SrLaVO4 (space group Cmcm) | PBEsol | density of states within about 0.4 eV of the Fermi level: 0.334 states/eV per atom | spin polarisation near the Fermi level: 53.57 % | shear modulus (Hill average): 77.01 GPa | Young's modulus (Hill average): 198.3 GPa | highest zone-centre vibration of the computed cell: 663.2 cm⁻¹ | largest spin moment on one atom: 1.270 μB
padmaite (BiPdSe) | rSCAN | density of states within about 0.4 eV of the Fermi level: 0.397 states/eV per atom
TaW3S7Te (space group P3m1), +3% uniaxial strain along [11-20] | OFR2 | density of states within about 0.4 eV of the Fermi level: 0.205 states/eV per atom
LaYIr2Zn (space group Pmmn) | r2SCAN | density of states within about 0.4 eV of the Fermi level: 0.526 states/eV per atom
nickel digermanide (space group #64), -2% biaxial strain in the (010) plane | r2SCAN | density of states within about 0.4 eV of the Fermi level: 0.342 states/eV per atom | mean in-plane stress, positive in tension: -4.911 GPa
Cu5Ni6Rh (space group #71) | TM | density of states within about 0.4 eV of the Fermi level: 1.183 states/eV per atom | spin polarisation near the Fermi level: -28.84 % | largest spin moment on one atom: 0.428 μB
Ge3Si2C (space group #156), +3% uniaxial strain along [0001], other dimensions held | PBEsol | density of states within about 0.4 eV of the Fermi level: 0.185 states/eV per atom | energy relative to the unstrained cell: 10.83 meV/atom | uniaxial stress, positive in tension: 6.314 GPa
Sn4Si7C (space group Pm) | SCAN | density of states within about 0.4 eV of the Fermi level: 0.125 states/eV per atom
Ta2RhAuCo2Cd2 (space group P-4m2), +1% biaxial strain in the (110) plane | BEEF-vdW | density of states within about 0.4 eV of the Fermi level: 0.602 states/eV per atom | spin polarisation near the Fermi level: 1.32 % | largest spin moment on one atom: 1.123 μB
Zr2TiCo2Si3 (space group Cmc21), +1% biaxial strain in the (001) plane | WC | density of states within about 0.4 eV of the Fermi level: 0.795 states/eV per atom
Co2Cu3NiAl6 (space group Pm) | OFR2 | density of states within about 0.4 eV of the Fermi level: 0.386 states/eV per atom
ordered TiSe1.75Te0.25 (space group #156) | rVV10 | density of states within about 0.4 eV of the Fermi level: 0.452 states/eV per atom
CdPbAs2 (space group Ama2) | HSE06 | density of states within about 0.4 eV of the Fermi level: 0.095 states/eV per atom
SnGe12C3 (space group #6) | LDA | density of states within about 0.4 eV of the Fermi level: 0.132 states/eV per atom
dimagnesium silicide (space group #62), +0.8% uniaxial strain along [001] | vdW-DF-C09 | density of states within about 0.4 eV of the Fermi level: 0.224 states/eV per atom
In3AuPd5 (space group #193), at 2.5 GPa | r2SCAN | density of states within about 0.4 eV of the Fermi level: 0.339 states/eV per atom